Computed values

- MnPt5Sb (P4/mmm): GGA-PBEsol arithmetic mean of the Voigt and Reuss shear moduli 76.58 GPa, modulus of elasticity (Hill average) 204.4 GPa, elastic constant C11 282.5 GPa, elastic constant C12 170.3 GPa, elastic constant C13 167.6 GPa, elastic constant C33 279.9 GPa
- PdFeHf2P2 (No. 115): PET-OMat-S (machine-learned potential) arithmetic mean of the Voigt and Reuss shear moduli 63.87 GPa, modulus of elasticity (Hill average) 167.8 GPa, elastic constant C11 250.1 GPa, elastic constant C12 95.18 GPa, elastic constant C13 118.7 GPa, elastic constant C33 189.7 GPa